{"formula": "strontium hydroxide", "sg": "Pnma, no. 62", "xc": "the study of doping limits (r2SCAN, against HSE06's band edges)", "n-type dopability limit below the conduction-band minimum (CBM) [eV]": 1.56, "p-type doping limit relative to the valence band maximum [eV]": 1.65}
{"formula": "Bi₂Ca₂Se₅", "sg": "P-3m1, no. 164", "xc": "the study of doping limits (r2SCAN+rVV10, against HSE06's band edges)", "n-type dopability limit below the conduction-band minimum (CBM) [eV]": 0.30, "p-type doping limit relative to the valence band maximum [eV]": 0.34, "larger of the doping-limit offsets EC − E_lim(n) and E_lim(p) − EV [eV]": 0.34}